Zr$_{5}$Te$_{4}$ in I4/m was studied in DFT-r2SCAN, where its rms electron velocity at the Fermi level equals 3.00 10⁵ m/s, its unscreened plasma frequency along a equals 2.50 eV, its plasma frequency ω$_{p}$ along b equals 2.50 eV and its plasma frequency for light polarized along c equals 2.37 eV.
Within phonons alone in r²SCAN, at 300 K, Zr$_{4}$B$_{6}$S in P6$_{3}$/mmc is found to have a r2SCAN electron mean free path at 300 K of 31.1 nm.
scheelite-type zirconium germanate was studied in DFT-r2SCAN, where its clamped-ion dielectric permittivity ε(∞) equals 4.55, its lowest Γ-point optical vibrational wavenumber equals 169 cm^-1, its highest Γ-point phonon frequency including LO–TO splitting equals 824 cm^-1 and its average frequency ω$_{avg}$ of the polar lattice vibrations equals 261 cm^-1.
Within r²SCAN+rVV10, the (310) surface plane of Pt$_{8}$Te in I4/mmm is found to have a specific surface energy of 1.43 J/m2.
The (110) surface plane of MgSb$_{4}$O$_{11}$ in C2 was studied in DFT-r2SCAN (remark: may be polar), where its specific surface energy equals 1.38 J/m2.
Ag$_{2}$GeS$_{3}$ in Cmc2$_{1}$ was studied in DFT-r2SCAN, where its r2SCAN high-frequency relative permittivity equals 7.19.
Within DFT-r2SCAN, RuAl$_{2}$ in I4/mmm is found to have a crystallographic density D$_{x}$ of 6.26 g/cm^3, a signed distance to the hull of all other phases (positive above) of 20 meV atom⁻¹ and an E$_{coh}$ of 5.24 eV atom⁻¹. Measurements on RuAl2 (Fddd) find a density of 6.206 g/cm³ (X-ray).
Within HSE06 with spin-orbit coupling where it matters, over all directions, Mg$_{2}$HgTe$_{3}$ in I$\bar{4}$m2 is found to have an average electron effective mass of 0.15 m_e.
InAl$_{2}$Sb$_{3}$ in P$\bar{4}$m2 (carriers: holes) was studied in PBEsol, with HSE06's band energies, where its hole mobility μ$_{h}$ along the most favorable axis, calculated with full matrix elements equals 700 cm²/(V s), its basal-plane hole mobility (tetragonal, trigonal or hexagonal crystal) equals 700 cm²/(V s), its c-axis hole mobility (tetragonal, trigonal or hexagonal crystal) equals 450 cm²/(V s), its weighted hole mobility μ(m*$_{DOS}$/m$_{e}$)^(3/2) equals 110 cm²/(V s), its τ$_{m}$ (holes) equals 140 fs and its magnitude of the Seebeck coefficient at a hole concentration of 10¹⁸ cm⁻³ in that model equals 320 μV/K.
vanadium dioxide(B) was studied in r²SCAN, from the optical spectrum, where its ω$_{p}$,intra equals 1.51 eV.
wurtzite aluminum phosphide in P6$_{3}$mc was studied in r²SCAN+rVV10, where its formation energy equals -0.72 eV atom⁻¹. As measured, AlP (F-43m) has a formation enthalpy of -39.3 kcal/mol (298 K).
Within DFT-r2SCAN, Si$_{16}$C$_{17}$ in P31m is found to have a r2SCAN high-frequency relative permittivity of 6.66.